When hexagonal Mg6PtBi2 (P-62m, #189) is calculated with r²SCAN, the plasma frequency is 4.19 eV, the rms Fermi velocity is 5.93 ×10⁵ m/s, the resistivity times mean free path is 17.8 ×10⁻¹⁶ Ω m², the lowest plasma frequency is 3.72 eV, the highest plasma frequency is 5.00 eV and the resistivity times mean free path along best axis is 13.3 ×10⁻¹⁶ Ω m².
When tetragonal PdPt3 (I4/mmm, #139) is calculated with r²SCAN, the plasma frequency is 6.85 eV, the rms Fermi velocity is 4.40 ×10⁵ m/s, the resistivity times mean free path is 5.57 ×10⁻¹⁶ Ω m², the lowest plasma frequency is 6.35 eV, the highest plasma frequency is 7.09 eV and the resistivity times mean free path along best axis is 5.36 ×10⁻¹⁶ Ω m².
When tetragonal BaScPd2 (P4/mmm, #123) is calculated with r²SCAN, the plasma frequency is 4.29 eV, the rms Fermi velocity is 5.89 ×10⁵ m/s, the resistivity times mean free path is 16.9 ×10⁻¹⁶ Ω m², the lowest plasma frequency is 3.45 eV, the highest plasma frequency is 4.66 eV and the resistivity times mean free path along best axis is 14.5 ×10⁻¹⁶ Ω m².
When VFeAl12 (Amm2) is calculated with r²SCAN, the plasma frequency is 2.53 eV, the rms Fermi velocity is 3.62 ×10⁵ m/s, the resistivity times mean free path is 31.5 ×10⁻¹⁶ Ω m², the lowest plasma frequency is 2.28 eV, the highest plasma frequency is 2.77 eV and the resistivity times mean free path along best axis is 27.1 ×10⁻¹⁶ Ω m².
We ran r²SCAN on cubic Li2IrGa (F-43m, #216) and found that its plasma frequency is 6.74 eV, its rms Fermi velocity is 9.23 ×10⁵ m/s and its resistivity times mean free path is 10.1 ×10⁻¹⁶ Ω m².
When tetragonal SrRh4In2Ge4 (I-42m, #121) is calculated with r²SCAN, the plasma frequency is 1.00 eV, the rms Fermi velocity is 2.19 ×10⁵ m/s, the resistivity times mean free path is 124 ×10⁻¹⁶ Ω m², the lowest plasma frequency is 0.94 eV, the highest plasma frequency is 1.12 eV and the resistivity times mean free path along best axis is 120 ×10⁻¹⁶ Ω m².
When hexagonal Sc3RuIn3Sn2 (P-62m, #189) is calculated with r²SCAN, the plasma frequency is 2.05 eV, the rms Fermi velocity is 3.99 ×10⁵ m/s, the resistivity times mean free path is 49.4 ×10⁻¹⁶ Ω m², the lowest plasma frequency is 1.98 eV, the highest plasma frequency is 2.08 eV and the resistivity times mean free path along best axis is 49.1 ×10⁻¹⁶ Ω m².
When tetragonal Mn2MoAl (P4/mmm, #123) is calculated with r²SCAN, the plasma frequency is 3.81 eV, the rms Fermi velocity is 3.73 ×10⁵ m/s, the resistivity times mean free path is 14.1 ×10⁻¹⁶ Ω m², the lowest plasma frequency is 3.69 eV, the highest plasma frequency is 4.04 eV and the resistivity times mean free path along best axis is 13.8 ×10⁻¹⁶ Ω m².
When orthorhombic Th2RuB10 (Pbam, #55) is calculated with r²SCAN, the plasma frequency is 3.20 eV, the rms Fermi velocity is 4.56 ×10⁵ m/s, the resistivity times mean free path is 23.3 ×10⁻¹⁶ Ω m², the lowest plasma frequency is 2.77 eV, the highest plasma frequency is 3.83 eV and the resistivity times mean free path along best axis is 16.9 ×10⁻¹⁶ Ω m².
When trigonal Ba3Ga2NbO9 (P-3m1, #164) is calculated with r²SCAN, the plasma frequency is 1.27 eV, the rms Fermi velocity is 2.00 ×10⁵ m/s, the resistivity times mean free path is 64.3 ×10⁻¹⁶ Ω m², the lowest plasma frequency is 0.38 eV, the highest plasma frequency is 1.53 eV and the resistivity times mean free path along best axis is 44.6 ×10⁻¹⁶ Ω m².
When MgIr3B (R-3m) is calculated with r²SCAN, the plasma frequency is 3.80 eV, the rms Fermi velocity is 3.61 ×10⁵ m/s, the resistivity times mean free path is 13.5 ×10⁻¹⁶ Ω m², the lowest plasma frequency is 3.51 eV, the highest plasma frequency is 3.94 eV and the resistivity times mean free path along best axis is 13.2 ×10⁻¹⁶ Ω m².
We ran r²SCAN on tetragonal Ti2FeRh5B2 (P4/mbm, #127) and found that its plasma frequency is 2.91 eV, its rms Fermi velocity is 2.82 ×10⁵ m/s, its resistivity times mean free path is 17.6 ×10⁻¹⁶ Ω m², its lowest plasma frequency is 1.56 eV, its highest plasma frequency is 4.53 eV and its resistivity times mean free path along best axis is 7.37 ×10⁻¹⁶ Ω m².